We ran r2SCAN+rVV10 on ordered TlBr0.2Cl0.8 (No. 166) and found that its average Bader volume per Tl atom is 32.2 Å3, its average Bader volume per Br atom is 38.5 Å3 and its average Bader volume per Cl atom is 32.3 Å3.
When Ca2RuRh3Si4 (No. 115) is calculated with r²SCAN, the average Bader volume per Ca atom is 12.8 Å3, the average Bader volume per Ru atom is 20.2 Å3, the average Bader volume per Rh atom is 20.2 Å3 and the average Bader volume per Si atom is 15.2 Å3.
We ran r²SCAN on LaCu2In4 (Pnma) and found that its average Bader volume per La atom is 23.0 Å3, its average Bader volume per Cu atom is 17.5 Å3 and its average Bader volume per In atom is 23.3 Å3.
We ran r²SCAN on UPtGa (No. 189) and found that its average Bader volume per U atom is 20.4 Å3, its average Bader volume per Pt atom is 23.7 Å3 and its average Bader volume per Ga atom is 15.7 Å3.
When Mg2Ni3Si (No. 194) is calculated with r²SCAN, the average Bader volume per Mg atom is 5.5 Å3, the average Bader volume per Ni atom is 16.8 Å3 and the average Bader volume per Si atom is 16.1 Å3.
We ran r²SCAN on ScMg3Pd6 (No. 11) and found that its average Bader volume per Sc atom is 10.3 Å3, its average Bader volume per Mg atom is 5.5 Å3 and its average Bader volume per Pd atom is 21.9 Å3.
We ran r²SCAN on BaNi4Ga6 (P-6m2) and found that its average Bader volume per Ba atom is 23.0 Å3, its average Bader volume per Ni atom is 14.4 Å3 and its average Bader volume per Ga atom is 15.3 Å3.
When SrBiSb2 (No. 123) is calculated with r2SCAN+rVV10, the average Bader volume per Sr atom is 19.0 Å3, the average Bader volume per Bi atom is 32.1 Å3 and the average Bader volume per Sb atom is 33.9 Å3.
When EuAu2 (No. 74) is calculated with r²SCAN, the average Bader volume per Eu atom is 19.7 Å3 and the average Bader volume per Au atom is 25.5 Å3.
We ran r2SCAN+U+rVV10 on CuMnBr6 (C2/m) and found that its average Bader volume per Cu atom is 11.6 Å3, its average Bader volume per Mn atom is 9.7 Å3 and its average Bader volume per Br atom is 32.8 Å3.
We ran r²SCAN on ScCr2C2 (No. 70) and found that its average Bader volume per Sc atom is 10.3 Å3, its average Bader volume per Cr atom is 9.7 Å3 and its average Bader volume per C atom is 13.0 Å3.
When tau-boride U2Co21B6 is calculated with r²SCAN, the average Bader volume per U atom is 16.8 Å3, the average Bader volume per Co atom is 10.2 Å3 and the average Bader volume per B atom is 7.7 Å3.
We ran r²SCAN on Sc4Ag2InGa (R-3m) and found that its average Bader volume per Sc atom is 12.4 Å3, its average Bader volume per Ag atom is 27.0 Å3, its average Bader volume per In atom is 30.1 Å3 and its average Bader volume per Ga atom is 28.8 Å3.
We ran r2SCAN+rVV10 on Pt2BiTe (No. 164) and found that its average Bader volume per Pt atom is 21.0 Å3, its average Bader volume per Bi atom is 20.9 Å3 and its average Bader volume per Te atom is 31.1 Å3.
When LiNbO3-type NiTiO3 is calculated with r2SCAN+U, the average Bader volume per Ni atom is 8.8 Å3, the average Bader volume per Ti atom is 7.0 Å3 and the average Bader volume per O atom is 11.6 Å3.
When SrMgAg4Zn2 (No. 166) is calculated with r²SCAN, the average Bader volume per Sr atom is 20.7 Å3, the average Bader volume per Mg atom is 6.0 Å3, the average Bader volume per Ag atom is 25.1 Å3 and the average Bader volume per Zn atom is 17.8 Å3.